DFT results

La8Ge3AsTe4 (R-3m) by r2SCAN+rVV10 -> plasma frequency 2.34 eV, rms Fermi velocity 5.70 ×10⁵ m/s, resistivity times mean free path 51.6 ×10⁻¹⁶ Ω m², lowest plasma frequency 2.26 eV, highest plasma frequency 2.37 eV, resistivity times mean free path along best axis 50.4 ×10⁻¹⁶ Ω m²
Y2Si3 (Imm2) by r²SCAN -> mean interband ε2 from 800 to 2500 nm 28
C12H12N2O8U (P-1) by r2SCAN+rVV10 -> mean Bader charge (N) -1.32 e, mean Bader charge (H) 0.28 e, mean Bader charge (U) 3.09 e, mean Bader charge (C) 0.46 e, mean Bader charge (O) -1.16 e
MnSe (R-3m) by r2SCAN shifted to the HSE06 gap -> computed onset above band gap 0.70 eV, onset of direct absorption at 10 per μm 2.99 eV, direct absorption at 589 nm 0.00 per μm, efficiency of an ideal solar cell 0.5 μm thick by direct absorption 4.7 %